{"compound": "tetragonal Ta₂Si (ditantalum silicide)", "space_group": "I4/mcm", "system": "isolated [110] nanowire with a diameter of 0.48 nm, made, 10 atoms per unit cell, composition Ta₆Si₄", "method": "r2SCAN meta-GGA", "remark": "magnetic here, unlike the bulk, perhaps spuriously", "mean change in bond length after relaxation, relative to the as-cut structure [%]": -2.1, "maximum internuclear distance across the wire [Å]": 4.0}